{"formula": "IrSnO4", "sg": "Cmmm", "case": "(100) surface, 6.6 Å film", "xc": "DFT (PBE)", "total magnetic moment per atom [Bohr magnetons per atom]": 0.09}